Calculated properties

| Crystal | Symmetry | Case | Method | Binding energy EB (E_VBM = 0) [eV] | Core-level shift (CLS) [eV] | Initial-state shift [eV] | Final-state part of the XPS binding energy shift [eV] |
|---|---|---|---|---|---|---|---|
| HfS3 | P2_1/m, monoclinic | Hf 4f XPS peak, reference: hafnium, in space group 194 | r2SCAN | 14.95 | 0.75 | -0.17 | 0.92 |